Simulation summary

ZnHfNb2N4 (space group Pnnm) / r2SCAN / formation energy -1.26 eV per atom
Rb2AuSn (space group P-4m2) / HSE06 / computed band gap 1.17 eV
calcium lutetium hafnium oxide (CaLu2HfO6) (space group R3, No. 146) / HSE06 / computed least direct gap 6.17 eV / density 8.20 g/cm³
Pb7Th3Si6O25 (space group P3, No. 143) / r2SCAN / electronic permittivity by r2SCAN 4.04